DFT results

Crystal	System	Theory	Remark	Result
amorphous In-Ga-O with In:Ga = 1:5	O atom (bonded to 1 In and 2 Ga; 3.12 Å from the defect) at interstitial H (charge -1; as H on metal; nearest metals Ga at 1.5 Å, Ga at 2.3 Å, Ga at 2.9 Å, Ga at 3.3 Å and In at 3.4 Å)	LAK on r2SCAN geometries	such values missed their lab check; a learned potential made the glass; usually not the lowest form at this charge	¹⁷O quadrupole coupling C_Q (eQV_zz/h) 4.35 MHz
a-In–Ga–Zn–O with cation ratio In:Ga:Zn = 2:3:1	O atom (bonded to 2 In and 1 Ga; 3.19 Å from the defect) at an O vacancy with one H 3.4 Å away (charge -1; as H on metal; the missing O was bonded to 2 In, 1 Ga and 1 Zn; the metals nearest to the vacant site are In at 1.5 Å, In at 1.8 Å, In at 2.6 Å, In at 2.8 Å and Ga at 3.4 Å)	HSE06 on r2SCAN geometries	such values missed their lab check; a learned potential made the glass; metals trap two of the electrons, and in HSE06 such forms are almost never as stable as charge +1	¹⁷O quadrupole coupling C_Q (eQV_zz/h) 6.11 MHz
a-In–Ga–Zn–O with cation ratio In:Ga:Zn = 1:3:6	O atom (bonded to 2 Ga and 1 Zn; 3.76 Å from the defect) at interstitial H (charge -1; as a hydroxyl; nearest metals Ga at 2.5 Å, Zn at 2.7 Å, Ga at 2.8 Å, Zn at 2.9 Å and In at 2.9 Å)	r2SCAN	such values missed their lab check; a learned potential made the glass; metals trap two of the electrons, and in HSE06 such forms are almost never as stable as charge +1; includes a lasting rearrangement of the glass; the sign means little, as η is near 1	¹⁷O quadrupole coupling C_Q (eQV_zz/h) 5.11 MHz; ηQ 0.90
amorphous Ga-Zn-O with Ga:Zn = 1:5	O atom (bonded to 4 Zn; 3.37 Å from the defect) at an O vacancy holding one H (charge +1; as H on metal; the missing O was bonded to 1 Ga and 2 Zn; nearest metals Zn at 1.7 Å, Zn at 1.9 Å, Ga at 2.4 Å, Zn at 2.8 Å and Zn at 2.8 Å)	LAK on r2SCAN geometries	such values missed their lab check; a learned potential made the glass	¹⁷O quadrupole coupling C_Q (eQV_zz/h) 2.12 MHz
amorphous In-Zn-O with In:Zn = 2:1	O atom (bonded to 2 In and 1 Zn at 1.93 to 2.23 Å), melt-quench model no. 5, without defects	HSE06 on r2SCAN geometries	such values missed their lab check; a learned potential made the glass	¹⁷O quadrupole coupling C_Q (eQV_zz/h) 5.34 MHz
a-In–Ga–Zn–O with cation ratio In:Ga:Zn = 2:1:3	O atom (bonded to 3 In at 2.05 to 2.08 Å), melt-quench model no. 5, without defects	r2SCAN	such values missed their lab check; a learned potential made the glass	¹⁷O quadrupole coupling C_Q (eQV_zz/h) 5.76 MHz; ηQ 0.10
a-In–Ga–Zn–O with cation ratio In:Ga:Zn = 3:1:1	O atom (of a hydroxyl; neighbours In at 2.17 Å (which has 6 O), In at 2.23 Å (5 O); H at 0.986 Å; 0.99 Å from the defect) at interstitial H (charge -1; as a hydroxyl; nearest metals In at 2.7 Å, In at 2.7 Å, In at 2.7 Å, In at 2.8 Å and Ga at 3.1 Å)	HSE06 on r2SCAN geometries	such values missed their lab check; a learned potential made the glass; metals trap two of the electrons, and in HSE06 such forms are almost never as stable as charge +1; includes a lasting rearrangement of the glass	¹⁷O quadrupole coupling C_Q (eQV_zz/h) -5.33 MHz; ηQ 0.88
amorphous In-Ga-O with In:Ga = 1:2	O atom (bonded to 1 In and 2 Ga; 2.90 Å from the defect) at interstitial H (charge +1; as a hydroxyl; nearest metals Ga at 2.3 Å, In at 2.6 Å, In at 2.6 Å, Ga at 2.7 Å and Ga at 2.7 Å)	HSE06 on r2SCAN geometries	such values missed their lab check; a learned potential made the glass	¹⁷O quadrupole coupling C_Q (eQV_zz/h) 5.59 MHz